First-principles data

* Fe3Pt2Ni3 in Pmmm, No. 47, neutral Fe monovacancy (VFe) (site 1 of 3), 32-atom host supercell: DFT (PBEsol) electronic DOS in a window of about ±0.4 eV centered on the Fermi energy 0.889 states/eV per atom, spin polarisation of the electronic states near the Fermi level -34.68 %, net spin magnetisation per cell 41.87 Bohr magnetons, largest on-site spin moment 2.976 Bohr magnetons
* Y7Rh3 in P6_3mc, No. 186: r2SCAN meta-GGA electronic DOS in a window of about ±0.4 eV centered on the Fermi energy 1.020 states/eV per atom
* TiMoS2Se2 in P3m1, neutral Ti vacancy, 24-atom cell: GFN1-xTB (tight binding) (remark: doubtful: it relaxed to a cell whose proportions differ from the given one's by over 8%) electronic DOS in a window of about ±0.4 eV centered on the Fermi energy 0.343 states/eV per atom
* ScRh2CoB in P4/mmm, No. 123, neutral antisite Sc on the Co sublattice (ScCo), 30-atom host supercell: r2SCAN meta-GGA electronic DOS in a window of about ±0.4 eV centered on the Fermi energy 0.350 states/eV per atom, spin polarisation of the electronic states near the Fermi level -31.61 %, net spin magnetisation per cell 3.722 Bohr magnetons, largest on-site spin moment 1.124 Bohr magnetons
* ThSi2-type YSi2: HSE06 hybrid DFT electronic DOS in a window of about ±0.4 eV centered on the Fermi energy 0.368 states/eV per atom
* CaNbSn in I4/mmm, No. 139: vdW-DF2 electronic DOS in a window of about ±0.4 eV centered on the Fermi energy 0.650 states/eV per atom
* GaAlAs2 in P-3m1, No. 164, Si-on-Ga substitution (SiGa), 1 in every 9 substituted: r2SCAN meta-GGA electronic DOS in a window of about ±0.4 eV centered on the Fermi energy 0.309 states/eV per atom
* Cs2NbClI5 in I4mm, No. 107, Br-on-Cl substitution (BrCl), 1 in every 4 substituted: r2SCAN meta-GGA electronic DOS in a window of about ±0.4 eV centered on the Fermi energy 0.785 states/eV per atom
* PtSi2 in Fm-3m, No. 225, Al-on-Pt substitution (AlPt), 1 in every 16 substituted: HSEsol electronic DOS in a window of about ±0.4 eV centered on the Fermi energy 0.236 states/eV per atom
* La2Ni3Zn5 in P-4m2, neutral Ni vacancy (4-fold site), 30-atom cell: HSE06 hybrid DFT electronic DOS in a window of about ±0.4 eV centered on the Fermi energy 0.433 states/eV per atom
* Mo2FeB2 in P4/mbm, No. 127: PBEsol+SOC electronic DOS in a window of about ±0.4 eV centered on the Fermi energy 0.553 states/eV per atom, largest on-site spin moment 1.594 Bohr magnetons, largest orbital moment magnitude on any atom 0.054 Bohr magnetons
* Hf5ZrC4N2 in P3m1, No. 156, neutral antisite C on the N sublattice (CN) (site 1 of 2), 48-atom host supercell: SCAN+rVV10 electronic DOS in a window of about ±0.4 eV centered on the Fermi energy 0.166 states/eV per atom
* γ-Fe, substitutional Zn atom (ZnFe), 1 in every 27 substituted: optB88-vdW electronic DOS in a window of about ±0.4 eV centered on the Fermi energy 1.351 states/eV per atom, spin polarisation of the electronic states near the Fermi level -40.31 %, net spin magnetisation per cell 66.32 Bohr magnetons, largest on-site spin moment 2.575 Bohr magnetons
* La2Ni2GeSi in P-6m2, No. 187, Co-on-Ni substitution (CoNi) (next to 3 Ge), 1 in every 8 substituted: HISS electronic DOS in a window of about ±0.4 eV centered on the Fermi energy 0.604 states/eV per atom
* Sc3Ir3Ge2Si in P31m, No. 157, neutral antisite Sc on the Ir sublattice (ScIr), 27-atom host supercell: DFT (PBEsol) electronic DOS in a window of about ±0.4 eV centered on the Fermi energy 0.332 states/eV per atom
* WMoC in P-3m1, No. 164: vdW-DF2 electronic DOS in a window of about ±0.4 eV centered on the Fermi energy 0.571 states/eV per atom
* WB4 in P6_3/mmc, No. 194: DFT (PBEsol) electronic DOS in a window of about ±0.4 eV centered on the Fermi energy 0.105 states/eV per atom
* Sc6Sn2S in P-3m1, No. 164: DFT-LDA electronic DOS in a window of about ±0.4 eV centered on the Fermi energy 1.126 states/eV per atom
* Ru5AuGa6 in Immm, No. 71, neutral Ru monovacancy (VRu) (site 1 of 3), 24-atom host supercell: r²SCAN+SOC electronic DOS in a window of about ±0.4 eV centered on the Fermi energy 0.412 states/eV per atom
* Fe7Ni in R-3m, No. 166: DFT (PBEsol) electronic DOS in a window of about ±0.4 eV centered on the Fermi energy 1.069 states/eV per atom, spin polarisation of the electronic states near the Fermi level -8.60 %, largest on-site spin moment 2.521 Bohr magnetons
* Fe11Co5 in P4/mmm, No. 123, neutral Fe monovacancy (VFe) (site 3 of 4), 32-atom host supercell: r²SCAN+rVV10 electronic DOS in a window of about ±0.4 eV centered on the Fermi energy 0.393 states/eV per atom, spin polarisation of the electronic states near the Fermi level -34.63 %, net spin magnetisation per cell 75.62 Bohr magnetons, largest on-site spin moment 3.036 Bohr magnetons
* Ca2PtAu in P4/mmm, No. 123: BEEF-vdW electronic DOS in a window of about ±0.4 eV centered on the Fermi energy 0.438 states/eV per atom
* Nb2SSe3 in P-6m2, No. 187, Ta-on-Nb substitution (TaNb) (site 1 of 3), 1 in every 12 substituted: HSE06+D3(BJ) electronic DOS in a window of about ±0.4 eV centered on the Fermi energy 0.601 states/eV per atom
* FeCo5Ni12 in Cmmm, No. 65: HSE06 hybrid DFT electronic DOS in a window of about ±0.4 eV centered on the Fermi energy 0.341 states/eV per atom, spin polarisation of the electronic states near the Fermi level -32.71 %, largest on-site spin moment 3.337 Bohr magnetons